1. o-Hf0.5Zr0.5O2(100) on a-SiO2, Zr atom (bonded to 2 F at 2.04 to 2.15 Å and 5 O at 2.04 to 2.16 Å; bonded to the added F; 1.6 Å into the orthorhombic Hf0.5Zr0.5O2 from the interface) at an O vacancy with added 2 F (charge 0; 0.7 Å into the orthorhombic Hf0.5Zr0.5O2 from the interface) in a stack: PBEsol ΔSCF on HSE06 geometries (remark: atoms' shifts narrowly missed their lab check; one small model of the interface; the alloy is an ordered stand-in) Zr 3d binding energy shift with respect to the same atom without the defect 0.53 eV, initial-state contribution to the Zr 3d core-level shift relative to the same atom without the defect 0.44 eV, core-hole screening contribution to the Zr 3d shift with respect to the same atom in the absence of the defect 0.09 eV
2. baddeleyite-type HfO2, Li at an interstitial site neighboring Zr on the Hf site (Li_i–Zr_Hf), charge +1, atom: Zr with 7 O at 2.06 to 2.25 Å, part of the defect: HSE06 ΔSCF on r2SCAN geometries (remark: such values missed their lab check, which had only other elements) Zr 3d XPS chemical shift vs. Zr on the Hf site (q = 0) 0.27 eV
3. amorphous Al2O3 with an amorphous ZrO2 overlayer, Zr atom (bonded to 7 O at 2.21 to 2.67 Å and 1 Zr at 3.68 Å; 2.0 Å from the defect's centre; 2.4 Å into the amorphous ZrO2 from the interface) at an O vacancy (charge -2; 4.2 Å into the amorphous ZrO2 from the interface) in a stack: r2SCAN ΔSCF on HSE06 geometries (remark: atoms' shifts narrowly missed their lab check; one small model of the interface) Zr 3d binding energy shift with respect to the same atom without the defect -2.44 eV